NaAlP2S6 (Fdd2), at a temperature of 300 K / DFT (r2SCAN) / frequency ω at which the normalized cumulative κL of 100 nm grains reaches 50% 48 1/cm / frequency ω at which the normalized cumulative κL of 100 nm grains reaches 90% 112 1/cm
K5AuO2I2 (Pbam), at a temperature of 300 K / r2SCAN+rVV10 / size of cubic forces relative to harmonic forces in per cent for classical thermal motion 26 / percentage of the inverse lifetime of heat-carrying phonons due to four-phonon collisions 10 / percentage of κ_lat carried by phonon coherences 16
EuMg2Bi2 (P-3m1) / PBEsol+U / high-frequency dielectric constant 14.4 / ionic dielectric constant 6.47 / real part of the refractive index 3.80 / optical anisotropy Δn 0.049 / normal-incidence reflectance below the band gap 0.340 / electronic polarizability volume 30.0 Å³ per formula unit
MgNi4O8 (R-3m) / r2SCAN+U and HSE06 / low-frequency dielectric constant 10.1
Na2FeF5 (C2/c) / r2SCAN+U / frequency of the highest phonon mode 599 1/cm / highest LO phonon frequency at Γ 599 1/cm / DOS-weighted average phonon frequency ωav 258 1/cm / Debye temperature from the mean phonon frequency 495 K / widest phononic band gap 34 1/cm / ZPE 48.0 meV/atom
Ba4Sn3O10 (I4/mmm) / DFT (r2SCAN) / Fröhlich polaron constant α of conduction electrons 1.71 / e⁻ polaron binding energy 98 meV / electron-polaron mass m_pol 0.48 m₀ / mean longitudinal optical phonon energy 56 meV
Li2B4O7 (I41cd), conduction electrons / r2SCAN+SOC / Seebeck coefficient α for a doping density of 1e+18/cm³ at 300 K -444 μV K⁻¹ / Seebeck coefficient α for a doping density of 1e+19/cm³ at 300 K -250 μV K⁻¹ / Seebeck coefficient α for a doping density of 1e+20/cm³ at 300 K -90 μV K⁻¹ / Seebeck coefficient α for a doping density of 1e+21/cm³ at 300 K -23 μV K⁻¹
SrRuB (P4/nmm) / DFT (r2SCAN) / Drude plasma frequency in the a direction 4.2 eV / Drude plasma energy ħω_p in the c direction 1.5 eV
SrAu2F8 (I422) / DFT (r2SCAN) / vibrational frequency with the highest IR intensity 576 1/cm / integrated IR intensity (strongest peak) 676 km/mol / total intensity of the IR-active modes 1793 km/mol / highest polar LO phonon frequency 633 1/cm
Mg2MnSbO6 (P1), at a temperature of 600 K / r2SCAN+U / lattice thermal conductivity along the a axis 5.7 W/(m K) / κph ∥ b 5.4 W/(m K) / c-axis phonon thermal conductivity kph 6.0 W/(m K)
BaMg2Ge2 (I4/mmm) / DFT (r2SCAN) / average on-site harmonic force constant for barium 59 N/m / average on-site harmonic force constant for magnesium 71 N/m / average on-site harmonic force constant for germanium 82 N/m
CoGaCr4S8 (F-43m) / r2SCAN and PBEsol+U (remark: signs depend on the cell's orientation) / piezoelectric constant e14 -0.20 C m⁻²
ZnBeSe2 (I-42d), p-type transport / r2SCAN+SOC / Seebeck coefficient α for a doping density of 1e+18/cm³ at 600 K 605 μV K⁻¹ / Seebeck coefficient α for a doping density of 1e+19/cm³ at 600 K 408 μV K⁻¹ / Seebeck coefficient α for a doping density of 1e+20/cm³ at 600 K 221 μV K⁻¹ / Seebeck coefficient α for a doping density of 1e+21/cm³ at 600 K 90 μV K⁻¹
Ba2RhTaO6 (P63/mmc), at 600 K / DFT (r2SCAN) / phonon frequency below which 50% of the heat is carried 62 1/cm / phonon frequency below which 90% of the heat is carried 258 1/cm
Al7C3N3 (P63mc) / DFT (r2SCAN) / square root of the per-axis mean-square displacement (MSD) of Al at 298 K 0.061 angstrom / square root of the per-axis mean-square displacement (MSD) of C at 298 K 0.061 angstrom / square root of the per-axis mean-square displacement (MSD) of N at 298 K 0.062 angstrom
akimotoite (MgSiO3) (R-3), holes / HSE06+SOC / peak relaxation-time-normalized power factor at 300 K 28 ×10¹⁰ W/(m K² s) / peak relaxation-time-normalized power factor at 600 K 44 ×10¹⁰ W/(m K² s) / peak relaxation-time-normalized power factor at 900 K 47 ×10¹⁰ W/(m K² s)
ilmenite NaBiO3 / DFT (r2SCAN) / √⟨u_c²⟩ of Na at 298 K 0.116 angstrom / Na RMS displacement ⊥ c at 298 K 0.118 angstrom / √⟨u_c²⟩ of Bi at 298 K 0.093 angstrom / Bi RMS displacement ⊥ c at 298 K 0.074 angstrom / √⟨u_c²⟩ of O at 298 K 0.103 angstrom / O RMS displacement ⊥ c at 298 K 0.098 angstrom
Sr3P2 (I-42d), at a temperature of 600 K / r2SCAN+rVV10 / κ_lat 0.81 W/(m K) / κ_lat without phonon-isotope scattering 0.81 W/(m K) / lattice thermal conductivity at a grain size of 100 nm 0.71 W/(m K) / thermal diffusivity α (lattice only) 0.60 mm²/s / volumetric heat capacity at constant volume 1.36 MJ/(m³ K) / anharmonic linewidth/frequency (heat-capacity-weighted, %) 5.9
Cu2HgSnS4 (Pmn21) / DFT (r2SCAN) (remark: without LO-TO splitting) / highest-frequency Γ mode without LO–TO splitting 352 1/cm
CuGaSnSe4 (I-4) / r2SCAN and r2SCAN+rVV10 (remark: signs depend on the cell's orientation) / electronic part of the linear electro-optic coefficient r41 4.80 pm/V / electronic part of the linear electro-optic coefficient r63 4.94 pm/V / electronic part of the linear electro-optic coefficient r51 -1.20 pm/V / electronic part of the linear electro-optic coefficient r13 -1.23 pm/V
MgH4C4O6 (C2/c), electrons / r2SCAN+SOC / Seebeck coefficient α for a doping density of 1e+18/cm³ at 600 K -766 μV K⁻¹ / Seebeck coefficient α for a doping density of 1e+19/cm³ at 600 K -567 μV K⁻¹ / Seebeck coefficient α for a doping density of 1e+20/cm³ at 600 K -369 μV K⁻¹ / Seebeck coefficient α for a doping density of 1e+21/cm³ at 600 K -168 μV K⁻¹
AgNiF5 (C2/c) / r2SCAN+U and HSE06 / low-frequency dielectric constant 6.0
Ba2LaAlS5 (Cmc21) / r2SCAN+rVV10 (remark: without LO-TO splitting) / highest-frequency Γ mode without LO–TO splitting 500 1/cm
Cu2ZnSnSe2S2 (Fmm2) / r2SCAN+SOC (remark: The undoped crystal's own electrons and holes change the coefficient by 10 μV/K or more up to 10¹⁸ per cm³ at 300 K, up to 10¹⁹ at 600 K and up to 10²⁰ at 900 K, and the second set's often at heavier doping and lower temperature too. Those values, of which some even have their sign reversed, hang on the gap, and on giving electrons and holes the same relaxation time. r2SCAN usually makes a gap too narrow. HSE06 gives these bands a gap of 0.82 eV) / intrinsic carrier concentration ni at T = 300 K 2.2e+17 cm⁻³ / intrinsic carrier concentration ni at T = 600 K 3.2e+18 cm⁻³ / intrinsic carrier concentration ni at T = 900 K 1.4e+19 cm⁻³
chalcopyrite AgAlTe2 / r2SCAN+rVV10 / vibrational free energy at 50 K 25 meV/atom / vibrational free energy at 100 K 18 meV/atom / vibrational free energy at 200 K -9 meV/atom / vibrational free energy at 298 K -47 meV/atom / vibrational free energy at 600 K -206 meV/atom / vibrational free energy at 1000 K -477 meV/atom
K2AlF5·H2O (Cmcm) / DFT (r2SCAN) / low-frequency dielectric constant 5.9
K2Pb2Ge2O7 (P-3), holes / r2SCAN+SOC / Seebeck coefficient α for a doping density of 1e+18/cm³ at 300 K 680 μV K⁻¹ / Seebeck coefficient α for a doping density of 1e+19/cm³ at 300 K 482 μV K⁻¹ / Seebeck coefficient α for a doping density of 1e+20/cm³ at 300 K 286 μV K⁻¹ / Seebeck coefficient α for a doping density of 1e+21/cm³ at 300 K 109 μV K⁻¹
Ba2Ni7F18 (P-1) / r2SCAN+U / average frequency weighted by the Ba partial VDOS 94 1/cm / average frequency weighted by the Ni partial VDOS 238 1/cm / average frequency weighted by the F partial VDOS 301 1/cm
chalcopyrite ZnSiN2 / DFT (r2SCAN) / largest electro-optic tensor element rij 0.34 pm/V / maximum n³r 3.59 pm/V / largest electro-optic n³r normalised to the permittivity along the field 0.39 pm/V
HfTeO5 (C2/c) / DFT (r2SCAN) / vibrational free energy at 50 K 73 meV/atom / vibrational free energy at 100 K 72 meV/atom / vibrational free energy at 200 K 64 meV/atom / vibrational free energy at 298 K 48 meV/atom / vibrational free energy at 600 K -33 meV/atom / vibrational free energy at 1000 K -196 meV/atom
2H-MoSe2, at a temperature of 600 K / r2SCAN+rVV10 / phonon frequency below which 50% of the heat is carried 61 1/cm / phonon frequency below which 90% of the heat is carried 125 1/cm
rutile IrO2, at a temperature of 300 K / DFT (r2SCAN) (remark: metallic, and in good metals electrons carry most of the heat; the lattice part leaves out scattering by electrons, so may be too high) / electronic thermal conductivity from the Wiedemann–Franz law at 300 K 85 W/(m K) / κ_lat 170 W/(m K) / κ_lat without phonon-isotope scattering 180 W/(m K) / lattice thermal conductivity at a grain size of 100 nm 58 W/(m K) / thermal diffusivity α (lattice only) 65 mm²/s / volumetric heat capacity at constant volume 2.69 MJ/(m³ K) / anharmonic linewidth/frequency (heat-capacity-weighted, %) 0.26